First-principles data

fluorinated wurtzite ZnO(0001), with 5.6 bridging F per nm², surface Zn atom (bonded to 3 O and F; 1.2 Å below the adsorbate-free surface's top heavy atom; one of 4 alike) beside reacted acetic acid (split into C2H3O2 (on Zn) and H (on F)), coverage 0.92 per nm² / r2SCAN ΔSCF on r2SCAN+rVV10 geometries (remark: its lab check passed, but had no case like this; the slab has an unscreened polarization field; the slab's own field lowers the top's lines by roughly 0.2 eV against the substrate's; other products may be lower) / XPS chemical shift of Zn 2p3/2 from the substrate component: 0.46 eV / Zn 2p3/2 core-level shift excluding final-state screening, relative to the same line of the substrate: 0.07 eV